| Formula | Symmetry | Case | Theory | Theoretical band gap [eV] |
|---|---|---|---|---|
| ordered GeSe<sub>0.6</sub>Te<sub>0.4</sub> | C2/m, monoclinic | at 1.5 GPa | MN15 | 1.46 |